Computed values

When a single quintuple layer of In2S2Se in the α-In2Se3 type with S-In-S-In-Se atomic sheets from the bottom (the polar form is the one with its fourfold metal below, lowest form kept from a search in a 1×1 cell, on the polar form's lattice, space group Cm) is calculated with r2SCAN+rVV10 (remark: not checked against measurements; only roughly relaxed, and may have returned to the polar or another known form), the energy relative to the polar form is -1.00 meV per 5-atom cell, the magnitude of the electrostatic potential step across it is 1.73 V and the thickness between its outer atomic planes is 6.46 Å.